When the reaction [C5H7N2]* + Ru(tmm)(CO)3 → [C5H7N2]Ru(tmm)(CO)2* + CO (Ru(tmm)(CO)3 = tricarbonyl(trimethylenemethane)ruthenium) at a full inhibitor layer of 1,3-dimethylimidazol-2-ylidene (bound by IMe → C5H7N2* + ½ H2; 3.4 per nm²) on bare TiN(100) (1.78 nm² cell, gas at 10 Pa) is calculated with transition-state theory on r2SCAN+rVV10 (remark: not checked against measurements; from a constrained structure, not a true saddle; its electronic state is in doubt; the final products' energy is unknown; with estimated vibrations), the lg(r_net / s⁻¹) per site, competing pathways excluded, T = 150 °C is -42.3, the lg(r_net / s⁻¹) per site, competing pathways excluded, T = 250 °C is -34.6 and the lg(r_net / s⁻¹) per site, competing pathways excluded, T = 350 °C is -29.4.
We ran transition-state theory on HSE06-D3(BJ)//r2SCAN+rVV10 on the reaction MoO2Cl2 → MoO2Cl* + Cl* at a full inhibitor layer of (dimethylamino)trimethylsilane (bound by SiMe3(NMe2) + F* → C2H6N* + SiC3H9F; 2.5 per nm²) on amorphous HfO2 with 6.7 F per nm² (1.19 nm² cell, gas at 10 Pa) (remark: not checked against measurements; from a constrained structure, not a true saddle; one patch of a glass that a learned potential made; the product can fall back, so it assumes a further step that takes 1 s; the slab has a lower form; with estimated vibrations) and found that its lg(r_net / s⁻¹) per site, competing pathways excluded, T = 250 °C is -1.1, its lg(r_net / s⁻¹) per site, competing pathways excluded, T = 400 °C is -3.7 and its lg(r_net / s⁻¹) per site, competing pathways excluded, T = 550 °C is -5.4.
When the reaction [C6H5FN]* + Ru(tmm)(CO)3 → [C6H5FN]Ru(tmm)(CO)2* + CO (Ru(tmm)(CO)3 = tricarbonyl(trimethylenemethane)ruthenium) at a full inhibitor layer of FC6H4NH2 (bound by FC6H4NH2 → C6H5NF* + ½ H2; 2.5 per nm²) on clean Ru(0001) (1.57 nm² supercell, gas pressure 10 Pa) is calculated with transition-state theory on r2SCAN+rVV10 (remark: not checked against measurements; an unconfirmed saddle; with estimated vibrations), the lg(r_net / s⁻¹) per site, competing pathways excluded, T = 150 °C is -11.7, the lg(r_net / s⁻¹) per site, competing pathways excluded, T = 250 °C is -9.7 and the lg(r_net / s⁻¹) per site, competing pathways excluded, T = 350 °C is -8.3.
When the reaction [C2H6N]* + MoO2Br2 → Br* + [C2H6N]MoO2Br* at a full inhibitor layer of bis(dimethylamino)dimethylsilane (bound by SiMe2(NMe2)2 → SiC4H12N* + C2H6N*; 1.3 per nm²) on bare W(110) (1.48 nm² cell, gas at 10 Pa) is calculated with transition-state theory on r2SCAN+rVV10 (remark: not checked against measurements; with estimated vibrations), the lg(r_net / s⁻¹) per site, competing pathways excluded, T = 250 °C is 4.1, the lg(r_net / s⁻¹) per site, competing pathways excluded, T = 400 °C is 4.1 and the lg(r_net / s⁻¹) per site, competing pathways excluded, T = 550 °C is 4.0.
We ran transition-state theory on optB88-vdW//r2SCAN+rVV10 on the reaction Ru(PhEt)(Et-chd) → Ru(PhEt)* + Et-chd* (Ru(PhEt)(Et-chd) = (1-ethyl-1,4-cyclohexadiene)(ethylbenzene)ruthenium) at a full inhibitor layer of butanethiol (bound by BuSH → C4H9S* + ½ H2; 6.1 per nm²) on clean Cu(111) (1.48 nm² supercell, gas pressure 10 Pa) (remark: not checked against measurements; a structure isn't fully relaxed; a surface atom is drawn up, over an unknown barrier; from a constrained structure, not a true saddle; its electronic state is in doubt; the final products' energy is unknown; with estimated vibrations) and found that its lg(r_net / s⁻¹) per site, competing pathways excluded, T = 150 °C is -42.2, its lg(r_net / s⁻¹) per site, competing pathways excluded, T = 250 °C is -34.0 and its lg(r_net / s⁻¹) per site, competing pathways excluded, T = 350 °C is -28.4.
When the reaction O-H* + Y(MeCp)3 → O-Y(MeCp)2* + MeCpH (Y(MeCp)3 = tris(methylcyclopentadienyl)yttrium) on amorphous SiO2 with 4.1 OH per nm² (1.45 nm² cell, gas at 10 Pa) is calculated with transition-state theory on r2SCAN+rVV10 (remark: this method missed its lab check on sticking probabilities; one patch of a glass that a learned potential made; the slab has a lower form), the lg(r_net / s⁻¹) per site, competing pathways excluded, T = 150 °C is 4.2, the lg(r_net / s⁻¹) per site, competing pathways excluded, T = 250 °C is 4.1, the lg(r_net / s⁻¹) per site, competing pathways excluded, T = 350 °C is 3.9 and the lg(r_net / s⁻¹) per site, competing pathways excluded, T = 450 °C is 3.4.